Simulation summary

Ba3SrFe2Se9 in P3m1, #156, pressure: 3 GPa | HSE (remark: not the ground state) | DOS within ~0.4 eV of E_F 0.293 states/eV per atom | spin polarization P close to the Fermi level -1.40 % | maximum local spin moment 3.658 Bohr magnetons
Sr2CoZnO2S2 in P3m1, #156 | HSE | ρ 4.271 g/cm^3 | average nearest-neighbour interatomic distance 2.143 Å | cell parameter a 3.921 Å | unit-cell parameter c 11.55 Å | average S-site bond length (3 nearest neighbors) 2.414 Å
C4H12F4O2Se2Sn2 in P-1, #2 | HSE06+D3 | ρ 2.927 g/cm^3 | average nearest-neighbour interatomic distance 1.409 Å | cell parameter a 5.864 Å | unit-cell parameter b 7.621 Å | unit-cell parameter c 7.945 Å | mean first-shell distance at the Se site 1.712 Å
Au2CuZn in P4/mmm, #123 | RPA@r²SCAN | formation energy from the elements -0.18 eV per atom
Cr2Ir3 in I4/mmm, #139 | SevenNet-l3i5 (machine-learned potential) | average volume per atom 13.5 Å^3/atom
PdPtCu2O4 in P2/m, #10, -1% [001] uniaxial strain | GGA-PBEsol | average volume per atom 10.9 Å^3/atom
MnFe3 in P2/m, #10 | PET-OMat-S (machine-learned potential) | lowest ω_opt(Γ) (< 0 if imaginary) 158.3 cm-1
Au3BrI2 in Imm2, #44 | DFT-LDA (remark: doubtful: the gap is so narrow that the bands may be crossed or inverted) | theoretical minimum vertical band gap 0.306 eV